Cd₃Hg₂Zn₂Te₇ (#160), +2.25% biaxial strain in the (0001) plane
functional: PBE
total energy per atom referenced to zero strain: 6.698 meV per atom
average in-plane stress (tensile positive): 1.419 GPa

Si₃CGe₂ (#8), +2% biaxial strain in the (010) plane, other dimensions held
functional: PBEsol
remark: doubtful
total energy per atom referenced to zero strain: 9.668 meV per atom

Cd₂B₂O₅ (#2), +1.5% biaxial strain in the (010) plane
functional: PBE
total energy per atom referenced to zero strain: 2.359 meV per atom
average in-plane stress (tensile positive): 2.103 GPa

Rb₂InCuCl₆ (#225), -2.4% biaxial strain in the (001) plane
functional: PET-OMAD-S (machine-learned potential)
total energy per atom referenced to zero strain: 4.931 meV per atom
average in-plane stress (tensile positive): -1.513 GPa

α-CuAlCl₄, +4.5% shear strain between [001] and [110]
functional: PET-OMat-S (machine-learned potential)
total energy per atom referenced to zero strain: 1.685 meV per atom
shear stress σs: 0.446 GPa

Sr₃HfZr₂O₉ (#123), -1% uniaxial strain along [001]
functional: PET-OMat-S (machine-learned potential)
total energy per atom referenced to zero strain: 1.358 meV per atom
longitudinal stress in uniaxial tension (+) or compression (−): -3.051 GPa

ordered Si₀.₅Ge₀.₅ (#6), +0.8% uniaxial strain along [010]
functional: Tersoff (force field)
total energy per atom referenced to zero strain: 0.631 meV per atom
longitudinal stress in uniaxial tension (+) or compression (−): 1.172 GPa

SiO₂ (#180), +2% biaxial strain in the (10-10) plane, other dimensions held
functional: SCAN
total energy per atom referenced to zero strain: 10.56 meV per atom
average in-plane stress (tensile positive): 6.414 GPa

ordered Si₀.₁₂₅Ge₀.₈₇₅ (#156), -1.5% uniaxial strain along [0001]
functional: LDA
total energy per atom referenced to zero strain: 2.465 meV per atom
longitudinal stress in uniaxial tension (+) or compression (−): -2.369 GPa

Pt₂HgTe₃ (#164), -1% biaxial strain in the (0001) plane
functional: MACE-MPA-0 (machine-learned potential)
total energy per atom referenced to zero strain: 1.568 meV per atom
average in-plane stress (tensile positive): -0.950 GPa

WNb₃S₇Se (#156), +1% biaxial strain in the (0001) plane
functional: PBE+D3(BJ)
total energy per atom referenced to zero strain: 2.454 meV per atom
average in-plane stress (tensile positive): 2.337 GPa

ordered GaP₀.₆₂₅As₀.₃₇₅ (#6), +1.5% biaxial strain in the (100) plane
functional: GFN1-xTB (tight binding)
total energy per atom referenced to zero strain: 4.152 meV per atom
average in-plane stress (tensile positive): 1.891 GPa

tetragonal LaOCl, +1.5% biaxial strain in the (001) plane
functional: AM05
total energy per atom referenced to zero strain: 3.421 meV per atom
average in-plane stress (tensile positive): 1.858 GPa

InSc₃O₆ (#8), +3.6% biaxial strain in the (010) plane, other dimensions held
functional: PET-MAD-S 1.6 (machine-learned potential)
total energy per atom referenced to zero strain: 34.11 meV per atom
average in-plane stress (tensile positive): 11.39 GPa

TaW (#65), +3% uniaxial strain along [100], other dimensions held
functional: PET-OMAD-S (machine-learned potential)
total energy per atom referenced to zero strain: 13.66 meV per atom
longitudinal stress in uniaxial tension (+) or compression (−): 8.667 GPa

Al2AsSb (P-4m2), +1% uniaxial strain along [110]
functional: PBEsol
total energy per atom referenced to zero strain: 0.503 meV per atom
longitudinal stress in uniaxial tension (+) or compression (−): 0.634 GPa

Ge₂CO₂ (#119), +1% biaxial strain in the (001) plane
functional: r2SCAN+D3(BJ)
total energy per atom referenced to zero strain: 2.134 meV per atom
average in-plane stress (tensile positive): 2.976 GPa

Ga5Al2P2As5 (R3m), -1.5% uniaxial strain along [1-100]
functional: GFN1-xTB (tight binding)
total energy per atom referenced to zero strain: 1.385 meV per atom
longitudinal stress in uniaxial tension (+) or compression (−): -1.292 GPa

ordered Zr₀.₅Ti₀.₅SSe, 2D slab, +0.5% uniaxial strain along a shortest lattice vector
functional: r2SCAN
total energy per atom referenced to zero strain: 0.130 meV per atom
uniaxial membrane stress (negative in compression): 0.361 N/m

Zn₂ScAl₃O₈ (#166), -0.8% biaxial strain in the (0001) plane
functional: rigid-ion Morse (force field)
total energy per atom referenced to zero strain: 1.588 meV per atom
average in-plane stress (tensile positive): -3.214 GPa

TaVO5 (Pnma), -2.4% biaxial strain in the (001) plane
functional: r2SCAN
total energy per atom referenced to zero strain: 10.63 meV per atom
average in-plane stress (tensile positive): -4.183 GPa

AgTaO3 (Pm-3m), -3% biaxial strain in the (001) plane, other dimensions held
functional: PBEsol
total energy per atom referenced to zero strain: 44.49 meV per atom
average in-plane stress (tensile positive): -20.37 GPa

AlBN₂ (#156), -2.4% biaxial strain in the (0001) plane
functional: PBE
total energy per atom referenced to zero strain: 17.23 meV per atom
average in-plane stress (tensile positive): -14.38 GPa

ordered In₀.₅Ga₀.₅S, 2D slab, +1% biaxial strain in its plane
functional: r2SCAN
total energy per atom referenced to zero strain: 1.415 meV per atom
mean in-plane stress (σxx + σyy)/2 (negative in compression): 0.945 N/m